According to r2SCAN, ScHfNi2 (space group Amm2) has an elastic constant C44 of 26.2 GPa, an elastic constant C55 of 51.5 GPa and an elastic constant C66 of 64.4 GPa. According to r2SCAN+rVV10, Sr3HgBr8 (space group R-3m) has a volume of 34.6 A^3/atom.